r2SCAN with a full core hole run on amorphous phase of InGaZnO₄ (270 K/ps quench), O atom (neighbours Ga at 1.88 Å (which has 4 O), Ga at 1.97 Å (5 O), In at 2.24 Å (5 O), In at 2.55 Å (6 O)), quenched sample no. 3, free of defects, convolved with a 1 eV broadening function, energies calibrated on the observed peak of ZnO (remark: not checked against measurements; a learned potential made the glass) finished: peak cross-section of the O K-edge absorption (1st of 3 peaks) = 1.11 Mb, peak cross-section of the O K-edge absorption (2nd of 3 peaks) = 0.72 Mb, peak cross-section of the O K-edge absorption (3rd of 3 peaks) = 0.37 Mb
r2SCAN ΔSCF on r2SCAN+rVV10 geometries run on clean C54-TiSi₂(001), F atom (bonded to W; F-W 1.90 Å) of intact adsorbed WF6, at a coverage of 0.64/nm² (remark: not checked against measurements; the thin slab distorts; the surface is metastable, as it has a lower form; at best metastable, as a reacted form is lower) finished: core-level F 1s binding-energy shift (relative to F bonded to W in gaseous WF6, after adding the adsorbate-free surface's work function) = -6.82 eV, initial-state part of the F 1s shift (relative to F bonded to W in gaseous WF6, after adding the adsorbate-free surface's work function) = -4.37 eV, final-state (screening) part of the F 1s shift (relative to F bonded to W in gaseous WF6, after adding the adsorbate-free surface's work function) = -2.45 eV
transition-state theory on r2SCAN+rVV10 run on amorphous SiO2 with 4.1 OH per nm², reaction O-H* + Hf(NMe2)4 → O-Hf(NMe2)3* + HNMe2 (Hf(NMe2)4 = tetrakis(dimethylamido)hafnium) at a full inhibitor layer of HCOOH (bound by HCOOH + OH* → CHO2* + H2O; 4.1 per nm²), less one molecule per cell,, 1.45 nm² cell, gas at 10 Pa (remark: not checked against measurements; one patch of a glass that a learned potential made; the slab has a lower form; with estimated vibrations) finished: Arrhenius activation energy of desorption of the gaseous product (250 °C) = 0.46 eV, log10 of the prefactor of desorption of the gaseous product in s⁻¹ (250 °C) = 16.8, log10 of the rate constant of desorption of the gaseous product in s⁻¹ (250 °C) = 12.4
LAK on r2SCAN geometries run on a-InGaZnO (In:Ga:Zn = 10:1:1), O atom (bonded to 3 In and 1 Zn; 3.27 Å from the defect) at an O vacancy (charge 0; the missing O was bonded to 2 In and 1 Zn; nearest metals In at 1.7 Å, In at 1.9 Å, Zn at 2.1 Å, In at 3.4 Å and In at 3.5 Å) (remark: such values missed their lab check; a learned potential made the glass; it may ionize in a larger cell) finished: quadrupole coupling C_Q of ¹⁷O = 1.83 MHz
LAK on r2SCAN geometries run on 3C-SiC (space group F-43m) doped with 1.8×10²¹ cm⁻³ Te occupying 3.7% of the C sites, periodically repeated neutral dopants, lattice constants fixed at the undoped r2SCAN values, no SOC (remark: the same calculation in HSE06 missed its lab check; its carriers just fill a band of the ordered array, and might be free in a random alloy) finished: computed change in the band gap on doping (between the host-like band edges) = -0.715 eV
LDA run on (Y, F) co-substituted perovskite SrHfO₃ (1 Y on Hf sites and 1 F on O sites per 8 formula units), energetically preferred among sampled configurations, mechanically free, P1 structure (remark: not checked against measurements) finished: computed band gap = 3.9 eV
RPBE on rescaled rev-vdW-DF2 geometries run on substitutional W atom in the top layer of Ti(0001) (remark: the same calculation in rev-vdW-DF2 missed its lab check on pure metals; magnetic, but relaxed without spin) finished: substitution energy (W taken from solid W, Ti returned to solid Ti) = 0.61 eV
HSE06 run on m-hafnium dioxide, Re on the Hf site, μ_tot(q = +2) = 1 μB, μ_tot(q = +1) = 2 μB (remark: such barriers missed their lab check, and real ones can be far lower) finished: classical capture barrier from the configuration-coordinate curves (electron capture at charge +2) = 1.96 eV, Marcus capture barrier (electron capture at charge +2) = 2.14 eV
LC-ωPBE-D3(BJ)/SMD//B3LYP-D4 run on the aqueous cleavage of the Si-O bond of Si(OH)-O at a corner of the prism Si6O9, on the edge between its two triangles, whose other corners bear H (a cluster model of SiO2) by water, 3 further explicit waters, in pure water, associative path (remark: this method missed its lab check) finished: Gibbs energy barrier at 25 °C (largest rise from the reactants or any minimum reached first) = 94.9 kJ/mol, log10 of the Eyring rate per bond in s⁻¹ (25 °C, in pure water) = -3.8
r2SCAN+rVV10 run on clean Ru(0001), inhibitor layer of thiophene (bound by thiophene → C4H4S*), 1.57 nm² slab cell, inhibitor loading 0.6 molecules/nm² finished: fraction of the surface covered by the molecules' van der Waals spheres = 0.21, diameter of the widest opening = 8.8 Å, mean height of the molecules' top atoms above the surface = 2.8 Å
r2SCAN ΔSCF on r2SCAN+rVV10 geometries run on clean Mo(110), surface Mo atom (bonded to 10 Mo, and to F and S of the adsorbate; level with the adsorbate-free surface's top heavy atom; one of 3 alike) beside reacted SF6 (split into S (on Mo) and 6 × F (on Mo)), at a coverage of 0.89/nm² (remark: its lab check passed, but had no case like this; other products may be lower) finished: core-level Mo 3d5/2 binding energy (from the Fermi level, calibrated to one measured line) = 227.92 eV, core-level Mo 3d5/2 binding-energy shift (relative to the substrate's own line) = 0.03 eV, initial-state part of the Mo 3d5/2 shift (relative to the substrate's own line) = 0.17 eV, final-state (screening) part of the Mo 3d5/2 shift (relative to the substrate's own line) = -0.14 eV
r2SCAN run on C at the coincidence interface of Cu(111) with C-terminated 3C-SiC(-1-1-1), substituting for Cu 0.5 Å from the interface plane, one solute atom per 0.72 nm², matched at 13:9 surface cells, rotated by 13.9°, SiC strained by -1.4% and -1.4% (remark: not checked against measurements; an idealized interface, with no sites tried inside the SiC; the solute relaxes over 1 Å off that site) finished: segregation energy from an interstitial site in bulk Cu (negative if bound) = -0.18 eV